alpha-quartz SiO<sub>2</sub> (P3<sub>2</sub>21), nearest-neighbor Mg<sub>Si</sub>–V<sub>O</sub> pair, charge -1, spin 1/2, about C1 symmetry, nucleus: O with 2 Si at 1.61 to 1.62 Å, 1.62 Å from the atom with the most spin | r2SCAN on HSE06 geometries | nuclear quadrupole coupling constant of ¹⁷O: -4.92 MHz | integrated spin magnetization in the atom's Voronoi volume: 0.075 electrons
anatase TiO2 (I41/amd), Cu on Ti's site, charge -2, spin 1/2, about C2v symmetry, nucleus: O with 2 Ti at 1.83 to 1.84 Å and 1 Cu at 2.24 Å, 2.24 Å from the atom with the most spin | r2SCAN on HSE06 geometries | nuclear quadrupole coupling constant of ¹⁷O: 0.92 MHz | integrated spin magnetization in the atom's Voronoi volume: 0.016 electrons